DFT results

| Compound | Symmetry | System | Functional | Remark | Result |
|---|---|---|---|---|---|
| amorphous Ga2O3 | - | O atom (bonded to 4 Ga; 3.22 Å from the defect) at interstitial H (charge -1; as a hydroxyl; nearest metals Ga at 2.6 Å, Ga at 2.6 Å, Ga at 2.8 Å, Ga at 2.9 Å and Ga at 3.1 Å) | LAK on r²SCAN geometries | such values missed their lab check; a learned potential made the glass; metals trap two of the electrons, and in HSE06 such forms are almost never as stable as charge +1; includes a lasting rearrangement of the glass | ¹⁷O quadrupole coupling constant (C_Q) -3.45 MHz |
| clean Ru(0001) surface | - | reaction Ru(EtCp)2 → C14H17Ru* + H* (by C-H scission; Ru(EtCp)2 = bis(ethylcyclopentadienyl)ruthenium) at a full inhibitor layer of bis(dimethylamino)dimethylsilane (bound by SiMe2(NMe2)2 → SiC6H17N2* + ½ H2; 1.9 per nm²), surface cell area 1.57 nm² | optB88-vdW//r²SCAN+rVV10 | not checked against measurements; an unconfirmed saddle; the inhibitors move aside, over an unknown barrier | ΔE‡ relative to the separated reactants 0.16 eV; surface reaction barrier starting from the adsorbed state 1.06 eV; ΔE‡ shift of the TS level by the inhibitor (inhibited − uninhibited, best site on each) 1.83 eV |
| amorphous Al3O3N | - | reaction Al-N + H2O → Al-OH + H-N of one molecule with one Al-N bond, at one 1.89 Å bond picked as typical, with the attacked Al bonded to 2 O and 2 N, and the leaving N to 4 Al at angles of 95°, 105° and 127° to the bond | PBE0-D3(BJ) on r²SCAN+rVV10 geometries | a learned potential made the glass; the molecule falls apart with no barrier; the attacked bond doesn't fully break | computed E_g (supercell, Γ, product state) 5.45 eV |
| N on O's site in amorphous In-Ga-Zn oxide (In:Ga:Zn = 2:2:1) | - | at an O site originally bonded to Zn at 1.91 Å, In at 2.14 Å, In at 2.18 Å, In at 2.25 Å | HISS | a learned potential made the glass; not checked against measurements, and a related check on crystals missed; a single hole may be bound too weakly; one site in one model | transition level ε(+/0) measured down from the CBM 1.50 eV; transition level ε(0/-) measured down from the CBM 0.71 eV; transition level ε(+/0) measured from the VBM 2.03 eV; transition level ε(0/-) measured from the VBM 2.82 eV |
| bare W(110) | - | reaction MoCl5 → MoCl4* + Cl* at a full inhibitor layer of (dimethylamino)dimethyl(octyl)silane (bound by SiMe2(nOct)(NMe2) → SiC11H26N* + CH3*; 1.3 per nm²), less one molecule per cell,, 1.48 nm² cell | optB88-vdW//r²SCAN+rVV10 | not checked against measurements; other bonds change too; the inhibitors move aside, over an unknown barrier | ΔE_rxn (separated reactants → adsorbed products) -6.47 eV |
| α-cristobalite SiO2(101) with 4.9 single silanols per nm² | - | O atom (in C4H11O2Si; bonded to C and Si; accepting an H bond from O) of the adsorbed product of the step O-Si(nPr)(OMe)2* + H2O → O-Si(nPr)(OH)(OMe)* + MeOH (earlier: Si(nPr)(OMe)3 binds at O-H and loses OMe as MeOH), coverage 0.61 per nm² | HSE06 ΔSCF on r²SCAN+rVV10 geometries | its lab check passed, but had no case like this; the product may have lower forms | E_B(O 1s) (adsorbate-free surface E_vac = 0, calibrated to one experimental line) 538.08 eV; O 1s core-level shift with respect to the substrate line 0.13 eV |
| CHCHCCHCHC adsorbed on Ni(111) | - | - | rev-vdW-DF2 | - | net Bader charge of the adsorbate -1.11 e; work-function difference between the surface with and without the adsorbate, one adsorbate per 0.85 nm² -0.79 eV; harmonic ν_max of the adsorbate 3002 cm⁻¹ |
| hexagonal GaN | - | Mn_{Ga}, total spin moment of 2 μB in the +2 charge state and 3 μB in the +1 charge state | HISS | such values missed their lab check | full width at half maximum of the emission band at 0 K for electron capture at charge +2 0.56 eV |
| an isolated pair of neutral F and Pb atoms | - | lowest electronic state found, classical scattering by the repulsive part of the potential, by centre-of-mass energy | scalar-relativistic MP2 | not checked against measurements | transport cross-section σ_tr at E = 100 eV 3.51 Å²; transport cross-section σ_tr at E = 300 eV 2.14 Å²; transport cross-section σ_tr at E = 1000 eV 1.10 Å²; transport cross-section σ_tr at E = 3000 eV 0.535 Å² |
| gaseous Ru(C2Me2)(CO)3⁻ | - | doublet, anion of: (2-butyne)tricarbonylruthenium | ωB97X-D3(BJ) | - | shortest Ru–C bond length (central atom to ligand) 1.884 angstrom; longest Ru(center)–C(ligand) distance 2.079 angstrom; minimum bond angle θ(C–Ru–C) 98 °; maximum bond angle θ(C-Ru-C) 103 °; smallest C-Ru-C2Me2 angle 111 degrees; largest C-Ru-C2Me2 angle 122 degrees |
| amorphous InGaZnO4 surface at a coverage of 6.9 OH per nm² | - | B atom (in B2H5; bonded to 3 H and B, and to O of the surface) of reacted B2H6 (split into B2H5 (on O) and H (on Ga)), at a coverage of 0.86/nm² | PBEsol ΔSCF on r²SCAN+rVV10 geometries | its lab check passed, but had no case like this; one small patch, and a learned potential made the glass; the surface is metastable, as it has a lower form; other products may be lower | E_B(B 1s) (adsorbate-free surface E_vac = 0, calibrated to one experimental line) 196.64 eV |
| Nb(110) with 0.8 F/nm² on the terrace | - | etch step *NbF3 + *F → NbF4(g) (the Nb is an adatom, and takes F from the terrace), 1.23 nm² supercell | RPBE//r²SCAN+rVV10 | not checked against measurements | reaction energy excluding product desorption 0.43 eV; ΔE_r to the lowest-energy adsorbed product found -0.17 eV |
| reaction RhF2(NH2)(g) + e⁻ → RhF2⁻(g) + NH2(g) | - | - | CCSD(T)//ωB97X-D3(BJ) | not checked against measurements; a ground state's spin is unsure | thermochemical threshold at 0 K -0.77 eV |
| aqueous species WCl6⁻ | - | octahedrally coordinated, doublet spin state | B3LYP-D4/C-PCM with no outer waters | a structure keeps a stray imaginary mode | zero-point vibrational energy 17.9 kJ/mol; harmonic vibrational wavenumber of the in-phase W–ligand stretch 364 cm⁻¹; W coordination number 6 |
| N_Nb in NbSi2(10-12) (Si-terminated, site depth 0.7 Å) | - | N moves off-site on relaxation | r²SCAN+rVV10 on rescaled rev-vdW-DF2 geometries | the same calculation in rev-vdW-DF2 missed its lab check on pure metals; metastable, as a structure with a displaced host atom lies lower | reaction energy of N-for-Nb substitution by NH3 gas, with 3/2 H2(g) and solid Nb as by-products 3.37 eV; impurity segregation energy, E(this site) − E(same site type 4.1 Å deep) -2.02 eV |
| alpha-Si3N4 | P31c | O on N's site, on the 6c site with 3 Si neighbours at a mean 1.73 Å | DD-RSH-CAM | - | nearest-neighbour O–Si distance, charge state +1 1.77 angstrom; magnitude of the O displacement from its lattice site for defect charge +1 0.02 angstrom; nearest-neighbour O–Si distance, charge state -1 1.63 angstrom; magnitude of the O displacement from its lattice site for defect charge -1 0.22 angstrom |
| the reaction CH3CH2CH2* → CH3CH2CH* + H* on Al-terminated Al3Ti(110) | - | - | r²SCAN+rVV10//rev-vdW-DF2 | not checked against measurements | energy of reaction with all species adsorbed separately 0.19 eV |
| HfO2 in the tetragonal P42/nmc structure with Al replacing 6.25% of the cations, charge-balanced by vacancies on 1.56% of the O sites | - | in-plane lattice fixed to the polar phase's (111) plane at -2% biaxial strain, most stable orientation of this phase, one Hf30Al2O63 special quasirandom structure | r²SCAN+rVV10 | the tetragonal cell is distorted, and is tetragonal only on average | mean BEC of Al 3.09 e; mean BEC of Hf 5.16 e; mean BEC of O -2.55 e |
| rutile SnO2 | P4_2/mnm, #136 | Co_{Sn}, μ_i = μ_i(pure element) for every species | HSE06 | a hybrid suits this metal reservoir poorly; not checked against measurements | energy of defect formation with the Fermi level at the gap centre 3.20 eV; ground-state defect charge for E_F − E_V = E_g/2 -1 e; formation energy at the VBM for charge state +3 3.08 eV; formation energy at the VBM for charge state 0 3.57 eV; formation energy at the VBM for charge state -1 4.63 eV; formation energy at the VBM for charge state -2 7.47 eV |
| otherwise clean Si(001)-2×1 | - | reaction SiCl3* → SiCl2* + Cl* (decomposition of an adsorbed fragment; the group's Cl moves to a surface Si atom that is two bonds from its site, and its Si atom bonds to a surface Si atom that is two bonds from its site) at the two atoms of one dimer (Si-SiCl3 and Si-Cl), 2.36 nm² cell | transition-state theory on r²SCAN+rVV10 | this method missed its lab check on barriers; a state with two lone dangling bonds may have a lower, spin-polarized form | log10 of the rate constant in s⁻¹ at 400 °C 6.4; log10 of the rate constant in s⁻¹ at 600 °C 7.9; log10 of the rate constant in s⁻¹ at 800 °C 8.9; log10 of the rate constant in s⁻¹ at 1000 °C 9.5 |
| gaseous MoCpCl(CO)3 | - | name: tricarbonylchloro(cyclopentadienyl)molybdenum | ωB97M-V//ωB97X-D3(BJ) | - | multiplicity of the electronic ground state 1 |
| gas-phase dissociation SiMe(OMe)2 → SiMe(OMe) + OCH3 | - | - | r²SCAN-D4//ωB97X-D3(BJ) | not checked against measurements | bond cleavage energy at 0 K 3.39 eV |
| clean, flat Al-terminated P6322-Al5W(0001) surface | - | primitive surface unit cell | PBEsol + Boltzmann transport | the same calculation in r2SCAN missed its lab check on pure metals | degree of diffuse electron scattering, 1 - p (0 when purely specular) 0.007; surface-scattering contribution to the resistivity–thickness product per surface, thick-film limit 0.28 μΩ cm nm; degree of diffuse electron scattering 1 - p without relaxation (0 when purely specular) 0.016; resistivity size-effect coefficient per surface, Δρ × t, thick-film limit, diffuse limit (p = 0) 42.06 μΩ cm nm |
| entrance-channel complex of the gas-phase TiCl4 + N2H4 → Ti(NH2NH)Cl3 + HCl protolysis | - | multiplicity = 1 | PW6B95-D3(BJ)//ωB97X-D3(BJ) | not checked against measurements | 298 K enthalpy referenced to the isolated reactants -76.5 kJ/mol |